According to B3LYP-D4/C-PCM, the fifth intermediate in the aqueous cleavage of the Si-N bond of Si(NH2)2(OH)-NHSiH3 (a cluster model of silicon nitride) by acid hydrolysis with H3O⁺ (4 further explicit waters, etchant at 1 mol/L, associative path; at this point: adduct) has a length of the Si–N bond to the leaving group of 1.990 Å.

At the B3LYP-D4/C-PCM level, the first intermediate in the aqueous cleavage of the Si-N bond of SiCl(OH)2-NHSiH3 (a cluster model of nitride with leftover Cl) by F⁻ with NH4⁺ (3 further explicit waters, etchant at 1 mol/L, its parts already together, associative path; at this point: adduct) shows a length of the Si–N bond to the leaving group of 1.734 Å, a d(Si–F) of the new bond of 1.704 Å and an angle between the newly bound group and the leaving group at the reaction center of 94 degrees.

According to B3LYP-D4/C-PCM, the first transition structure for solution-phase (water) scission of the Si–N linkage of SiH(OH)2–NHSiH3, a silicon nitride cluster model, by HF2⁻ with NH4⁺ (3 further explicit waters, etchant at 1 mol/L, its parts already together, associative path; at this point: Si-F forms) has a length of the Si–N bond to the leaving group of 1.718 Å, an unsigned wavenumber of the imaginary mode of 77 cm^-1, a d(Si–F) of the forming bond of 2.214 Å and an angle of the bond being formed to the leaving-group bond of 81 degrees.

At the ωB97X-D3(BJ) level, the product complex formed when Ta(N(CH3)2)5 is silylated by Si2H6 in the gas phase to Ta(N(CH3)2)4(SiH3) and SiH3N(CH3)2 (singlet) shows a Si–N distance (bond formed in the reaction) of 1.72 Å and a bond order (Mayer) of the Si–N bond formed on going from reactants to products of 1.07.

According to B3LYP-D4/C-PCM, the fourth transition state in the aqueous cleavage of the Si-N bond of Si(NHSiH3)(NH2)2-NH2 (a cluster model of silicon nitride) by two HF (3 further explicit waters, etchant at 1 mol/L, its parts already together, associative path; at this point: H transfer) has a length of the Si–N bond to the leaving group of 2.012 Å and an unsigned wavenumber of the imaginary mode of 936 cm^-1.

According to B3LYP-D4/C-PCM, the third intermediate in the aqueous cleavage of the Si-N bond of Si(OSiH3)2(NH2)-NHSiH3 (a cluster model of silicon oxynitride) by F⁻ with NH4⁺ (3 further explicit waters, etchant at 1 mol/L, its parts already together, associative path; at this point: adduct) has a length of the Si–N bond to the leaving group of 1.785 Å, a d(Si–F) of the new bond of 1.734 Å and an angle between the newly bound group and the leaving group at the reaction center of 92 degrees.

At the B3LYP-D4/C-PCM level, TS2 for F⁻-mediated Si–N bond cleavage of SiF3–NHSiH3 in water, a cluster model of Si₃N₄ (6 further explicit waters, etchant at 1 mol/L, associative path; at this point: Si-O forms) shows a length of the Si–N bond to the leaving group of 1.745 Å, an unsigned wavenumber of the imaginary mode of 73 cm^-1, a d(Si–O) of the forming bond of 2.518 Å and an angle of the bond being formed to the leaving-group bond of 82 degrees.

According to B3LYP-D4/C-PCM, the fifth transition state in the aqueous cleavage of the Si-N bond of SiF2-NH in the ring SiF2NH(SiH2NH)3 (a cluster model of silicon nitride) by water (helped by H3PO4) (3 further explicit waters, etchant at 1 mol/L, associative path; at this point: 2 H transfers) has a length of the Si–N bond to the leaving group of 1.937 Å and an unsigned wavenumber of the imaginary mode of 454 cm^-1.

According to B3LYP-D4/C-PCM, the second intermediate in the aqueous cleavage of the Si-N bond of Si(NHSiH3)(OH)2-NHSiH3 (a cluster model of silicon nitride) by two HF (3 further explicit waters, etchant at 1 mol/L, its parts already together, associative path; at this point: adduct) has a length of the Si–N bond to the leaving group of 1.977 Å, a d(Si–F) of the new bond of 1.717 Å and an angle between the newly bound group and the leaving group at the reaction center of 177 degrees.

At the B3LYP-D4/C-PCM level, the second transition state in the aqueous cleavage of the Si-N bond of Si(NHSiH3)(NH2)2-NHSiH3 (a cluster model of silicon nitride) by F⁻ with NH4⁺ (3 further explicit waters, etchant at 1 mol/L, its parts already together, associative path; at this point: H transfer) shows a length of the Si–N bond to the leaving group of 1.929 Å and an unsigned wavenumber of the imaginary mode of 1134 cm^-1.

At the B3LYP-D4/C-PCM level, the third intermediate in the aqueous cleavage of the Si-N bond of SiF3-NHSiH3 (a cluster model of silicon nitride) by water (2 further explicit waters, in pure water, associative path; at this point: adduct) shows a length of the Si–N bond to the leaving group of 1.717 Å, a d(Si–O) of the new bond of 1.700 Å and an angle between the newly bound group and the leaving group at the reaction center of 124 degrees.

At the B3LYP-D4/C-PCM level, the intermediate in the aqueous cleavage of the Si-N bond of Si(OSiH3)3-NHSiH3 (a cluster model of silicon oxynitride) by two HF (3 further explicit waters, etchant at 1 mol/L, its parts already together, associative path; at this point: adduct) shows a length of the Si–N bond to the leaving group of 1.964 Å, a d(Si–F) of the new bond of 1.723 Å and an angle between the newly bound group and the leaving group at the reaction center of 179 degrees.